Crystal; Symmetry; Case; Functional; Result
PbTi2SnO6; P4/mmm; -; DFT (PBEsol); "lattice constant a 3.907 Å; lattice constant c 7.813 Å; density 7.207 g/cm³; mean distance to the nearest neighbour 2.112 Å; shortest distance from Sn to its first shell of neighbours 2.749 Å; longest distance from Sn to its first shell of neighbours 2.763 Å"
ReSeTe; -; sheet; vdW-DF; "density of states within about 0.2 eV of the Fermi level 0.838 states/eV per atom; mean in-plane Young's modulus of the sheet 14.72 N/m"